Within DFT (r2SCAN), a NiIrMo2Ge2(001) slab (P-4m2, tetragonal) (18.9 Å film) is found to have a net spin moment of 0.3 μB/atom. Within DFT (PBEsol), Ir3Ni5Si8 (Cm) is found to have a mean density of states in a window of roughly ±0.4 eV centred on E_F of 0.234 states/eV per atom. Pd replacing Cu in Cu4Nb5Si4 (I4/m, tetragonal) (1 in 12) was studied in DFT (PBEsol), where its ΔE_sub equals -0.5 eV. Within r2SCAN+D3(BJ)-ATM, an AlCu2(001) slab (I4_1/amd, tetragonal) (5.6 Å film) is found to have a mean density of states in a window of roughly ±0.2 eV centred on E_F of 0.396 states/eV per atom. a PtRu4Sc5(101) slab (P4/mmm, tetragonal) (9.4 Å film) was studied in DFT (r2SCAN), where its vacuum work function equals 3.4 eV. Within optB88-vdW, an AlAu(0001) slab (P6_3/mcm, hexagonal) (4.8 Å film) (remark: doubtful) is found to have a mean density of states in a window of roughly ±0.2 eV centred on E_F of 0.367 states/eV per atom. Within DFT (PBEsol), N substituting for C in Cr4GeC2As (P-6m2) (1 in 8) (remark: doubtful: the cells may be in different spin or electronic states, so their differences needn't come from the stated change) is found to have a mean density of states in a window of roughly ±0.4 eV centred on E_F of 0.937 states/eV per atom, a spin polarization around the Fermi energy of -0.34 %, a net spin magnetization integrated over the cell of 0.102 μ_B and a largest single-site spin moment (m_max) of 0.598 μ_B. Within DFT (PBEsol), Ga6IrRuBa2 (Fm-3m, cubic) is found to have a lattice parameter along the a axis of 9.609 Å. Within DFT (LDA), ZrVI6 (P-31m) (remark: not the ground state; doubtful: the moment doesn't fit the electron count, so bands are partly filled on this k-mesh) is found to have a largest single-site spin moment (m_max) of 2.627 μ_B. Within DFT (LDA), Mn replacing vanadium (next to 1 Al, 7 Cr and 6 V) in AlCr5V6 (C2/m, monoclinic) (1 in 12) (remark: doubtful: it includes the strain energy of another functional's geometry) is found to have a ΔE_sub of 0.0 eV. Within HISS, Hg2Zn2SeTe3 (P-4m2) is found to have a calculated largest gap near E_F of 0.956 eV and a calculated gap between the highest occupied and lowest unoccupied levels of 0.956 eV. a TiWC2(10-10) slab (P31m, trigonal) (5.9 Å film) was studied in DFT (r2SCAN), where its mean density of states in a window of roughly ±0.2 eV centred on E_F equals 0.612 states/eV per atom. A neutral S antisite on the Te site (site 2 of 3) in Zn6SSe2Te3 (Cm, monoclinic) (24-atom cell, from the pure elements) was studied in DFT (PBEsol), where its formation enthalpy equals -0.8 eV. A neutral B vacancy in CaB2SnO6 (R-3) (40-atom cell, from the pure elements) was studied in DFT (r2SCAN), where its formation enthalpy equals 11.0 eV. Al2TeSSe (Cc, monoclinic) was studied in rSCAN, where its formation energy equals -0.9 eV per atom. Mo replacing Sc (14-fold site) in Sc4O (C2/c, monoclinic) (1 in 24) was studied in r2SCAN+rVV10, where its mean density of states in a window of roughly ±0.4 eV centred on E_F equals 0.739 states/eV per atom, its spin polarization around the Fermi energy equals -25.22 %, its net spin magnetization integrated over the cell equals 12.24 μ_B and its largest single-site spin moment (m_max) equals 0.509 μ_B.